The intrinsic stacking fault on (111) in SiC in F-43m (under 3% compressive strain along the plane's normal, counting the work against that constant stress, repeated every 49 Å) was studied in DFT-r2SCAN (remark: not checked against measurements; a shift away from the gap comes only from the repetition; not converged with the faults' spacing), where its theoretical band gap narrowing equals 0.008 eV, its valence band edge relative to the perfect crystal's equals 0.021 eV and its conduction band edge relative to the perfect crystal's equals 0.013 eV.
Within TASK on r²SCAN geometries, the (110) antiphase boundary in indium arsenide in F-43m, #216 (offset in-plane from the ideal structure, fixed normal stress giving 3% compression along the normal, incl. work against it, fault separation d = 30 Å) (remark: not checked against measurements; a shift away from the gap comes only from the repetition) is found to have a theoretical band gap narrowing of 0.301 eV, a valence band edge relative to the perfect crystal's of 0.306 eV and a conduction band edge relative to the perfect crystal's of 0.005 eV.